Computed values

Crystal	Symmetry	System	Theory	Remark	Specific surface energy [J/m²]	expt.
vanadium molybdenum germanide VMo4Ge3	I4/mcm	(101) slab, 10.9 Å slab	DFT-PBEsol	-	2.1	-
(100) intermetallic ScHf2Zn9 surface	C2/m	4.2 Å slab	DFT (LDA)	doubtful: it includes the strain energy of another functional's geometry	2.1	-
niobium molybdenum nitride NbMoN	P4/nmm	(101) slab, 11.4 Å slab	DFT-PBEsol	-	3.4	-
(110) bcc iron surface	Im-3m	9.9 Å slab	DFT-r2SCAN	-	2.5	Fe (Im-3m): mean surface energy 1.95 J/m²
LaTl5Te4	C2/m	(100) surface, 9.9 Å film	HSE12	doubtful: it includes the strain energy of another functional's geometry	0.1	-
Y4NbN5	I4	(110) surface, 10.6 Å film	DFT-r2SCAN	-	1.8	-
(10-10) intermetallic TaNi3 surface	P63/mmc	8.8 Å slab	DFT-r2SCAN	doubtful: the cell's symmetry or starting geometry may have kept it from a lower structure	2.6	-
BeHg4Te5	Cm	(010) surface, 6.7 Å film	DFT-HSE06	-	0.2	-